{"formula": "monoclinic nickel cobalt sulfide (NiCo2S4)", "sg": "C2/m", "xc": "PBEsol+DMFT at 600 K with a fixed double counting", "relative DMFT spectral weight of the magnetic ions at the poorer gap edge (taken as 0 for no gap or a gap set by a wide band) [%]": 0.00}